Computed values

| formula | system | functional | remark | result |
|---|---|---|---|---|
| uncoated RuAl(110) substrate | ordered monolayer of the carboxylic acid C13H10O2 (R-COOH → RCOO* + ½ H2, R = biphenyl-4-yl), molecules packed at 3.19 per nm², 2 to a cell | r2SCAN+rVV10 on rev-vdW-DF2 geometries | this kind of calculation missed its lab check; r2SCAN+rVV10's magnetism here may be an artefact; such changes were mostly too negative | change in work function on coating -1.04 eV |
| unpassivated θ-TaN(0001), Ta-terminated | ordered monolayer of the amine C4H11N (R-NH2 → RNH2*, R = butyl), molecules packed at 3.84 per nm², 2 to a cell | r2SCAN+rVV10 on rev-vdW-DF2 geometries | this kind of calculation missed its lab check; such changes were mostly too negative | change in work function on coating -2.77 eV |
| bare Co(0001) | ordered monolayer of the carboxylic acid C12H22O2 (R-COOH → RCOO* + ½ H2, R = undec-10-enyl), 4.76 molecules per nm², 1 per cell | r2SCAN+rVV10 on rev-vdW-DF2 geometries | this kind of calculation missed its lab check; such changes were mostly too negative | change in work function on coating -1.27 eV |
| clean Ni(111) | ordered monolayer of the phosphonic acid C11H25O4P (R-PO(OH)2 → RPO3H* + ½ H2, R = 11-hydroxyundecyl), molecules packed at 3.21 per nm², 1 to a cell | optB88-vdW on rev-vdW-DF2 geometries | this kind of calculation missed its lab check; such changes were mostly too negative; noisy by about 0.05 eV | change in work function on coating -1.06 eV |
| bare MgO(100) | ordered monolayer of the amine C4H11N (R-NH2 → RNH2*, R = butyl), 3.79 molecules per nm², 1 per cell | optB88-vdW on rev-vdW-DF2 geometries | this kind of calculation missed its lab check; such changes were mostly too negative | change in work function on coating (the step in the vacuum level, with no band bending) -1.59 eV |
| bare monoclinic HfO2(001) | ordered monolayer of the thiol C6H5F9S (R-SH → RS* + H*, R = 1H,1H,2H,2H-perfluorohexyl, H* on a surface anion), 2.53 molecules per nm², 2 per cell | r2SCAN+rVV10 on rev-vdW-DF2 geometries | this kind of calculation missed its lab check; such changes were mostly too negative; the surface may rebuild to a lower form | change in work function on coating (the step in the vacuum level, with no band bending) -0.08 eV |
| clean Cu(100) | ordered monolayer of the carboxylic acid C12H22O2 (R-COOH → RCOO* + ½ H2, R = undec-10-enyl), molecules packed at 4.51 per nm², 2 to a cell | optB88-vdW on rev-vdW-DF2 geometries | this kind of calculation missed its lab check; such changes were mostly too negative; noisy by about 0.05 eV | change in work function on coating -0.38 eV |
| uncoated TiN(100) substrate | ordered monolayer of the alkyne C12H5F17 (R-C≡CH → RCC* + ½ H2, R = 1H,1H,2H,2H-perfluorodecyl), molecules packed at 2.8 per nm², 1 to a cell | BEEF-vdW on rev-vdW-DF2 geometries | this kind of calculation missed its lab check; such changes were mostly too negative | change in work function on coating 1.61 eV |
| clean Rh(111) | ordered monolayer of the amine C10H6F17N (R-NH2 → RNH2*, R = 1H,1H,2H,2H-perfluorodecyl), molecules packed at 2.3 per nm², 1 to a cell | optB88-vdW on rev-vdW-DF2 geometries | this kind of calculation missed its lab check; such changes were mostly too negative; noisy by about 0.05 eV | change in work function on coating -1.23 eV |
| bare m-ZrO2(-111) surface | ordered monolayer of the phosphonic acid C11H23O3P (R-PO(OH)2 → RPO3H* + H*, R = undec-10-enyl, H* on a surface anion), molecules packed at 4.51 per nm², 2 to a cell | rev-vdW-DF2 | this kind of calculation missed its lab check; such changes were mostly too negative; a proton has passed between the heads, so the equation gives their average form | change in work function on coating (the step in the vacuum level, with no band bending) -0.79 eV |
| clean Ta(110) | ordered monolayer of the amine C6H7N (R-NH2 → RNH2*, R = phenyl), molecules packed at 4.35 per nm², 2 to a cell | rev-vdW-DF2 | this kind of calculation missed its lab check; such changes were mostly too negative; not every molecule is bonded to the surface; a ring has leant over, and binds through its carbons | change in work function on coating -1.74 eV |
| bare tetragonal SrTiO3(001), TiO2-ended | ordered monolayer of C6H6O (R-OH → RO* + H*, R = phenyl, H* on a surface anion), molecules packed at 3.3 per nm², 1 to a cell | optB88-vdW on rev-vdW-DF2 geometries | this kind of calculation missed its lab check; such changes were mostly too negative | change in work function on coating (the step in the vacuum level, with no band bending) -0.31 eV |